Simulation summary

PBEsol+DMFT predicts that TiReCo4 (F-43m) (on the lattice of TiMnCo4) has a computed band gap of 0.00 eV.